Simulation summary

| Crystal | Space group | Case | Functional | Electron affinity [eV] |
|---|---|---|---|---|
| SiGe | Pmma | (100) surface, 9.9 Å film, hydrogen-capped | DFT-LDA | 3.67 |